When Al1 Ga2 In3 P6 in Cm is calculated with PBE, the average nearest-neighbor distance at the 4-coordinate P site is 2.484 Å. When SnReSe4 in P3m1 (at 4 GPa) is calculated with rev-vdW-DF2, the cell volume per atom is 21.7 Å^3/atom. When Se4 Ta1 W1 in C2/m (+1% axial strain in the [001] direction) is calculated with optB88-vdW (remark: doubtful), the density of electronic states g(E) within roughly 0.4 eV on either side of the Fermi level is 0.461 states/eV per atom. When O8 Si3 Zr1 in C2/m is calculated with rigid-ion Morse (force field), the cell volume per atom is 9.4 Å^3/atom. We ran PET-OMAD-S (machine-learned potential) on N5 Sc3 Y2 in Immm and found that its cell volume per atom is 12.4 Å^3/atom. When a sheet of CuSnO2 is calculated with PET-OMAD-S (machine-learned potential) (remark: without LO-TO splitting), the highest Γ-point phonon frequency is 562 cm-1. When Ba2 O6 Ti1 Zr1 in Fm-3m is calculated with LDA, the average electron effective mass is 0.55 m_0. When a sheet of Ga1 Sb1 Se2 Te1 is calculated with PET-MAD-S 1.6 (machine-learned potential), the lowest zone-center optical phonon frequency (negative if imaginary) is -30.31 cm-1. We ran MACE-MPA-0 (machine-learned potential) on C1 Nb2 Si1 in P4/mmm and found that its cell volume per atom is 14.0 Å^3/atom. When Hf1 O4 Zr1 in P21 (with the lattice vectors of HfTiO4) is calculated with PBE, the calculated lowest direct band-gap energy E_dir is 4.229 eV. When As4 Ga5 P2 Sb1 in R3 is calculated with PBE (remark: doubtful: it includes the strain energy of another functional's geometry), the formation energy per atom is -0.16 eV per atom. When Hf1 N3 Ti2 in Immm is calculated with r2SCAN+rVV10, the density of electronic states g(E) within roughly 0.2 eV on either side of the Fermi level is 0.392 states/eV per atom.